DFT results

According to r2SCAN on HSE06 geometries, the Ca_Al–C_N complex in 2H-aluminium nitride (charge -1, spin 1/2, about C3v symmetry, nucleus: Al with 4 N at 1.90 to 1.93 Å, 2.67 Å from the atom with the most spin) (remark: the isotropic part lacks core polarization) has a ²⁷Al isotropic hyperfine coupling constant of -12.8 MHz and a ²⁷Al anisotropic hyperfine constant b (A∥ = a + 2b) of 0.91 MHz.